reaction SiI2OCH(CH3)2* → CH3CH(CH3)O* + SiI2* on Si/Ti-terminated C54-TiSi2(131) (axes a < b < c)
functional: rev-vdW-DF2
remark: further bonds break past the saddle
O-Si distance in the transition state (breaking bond): 2.51 Å
magnitude of the transition state's imaginary frequency (rigid slab): 142 cm-1
net Bader charge on the adsorbate in the transition state: -0.86 e
zero-point correction to the forward barrier: -0.03 eV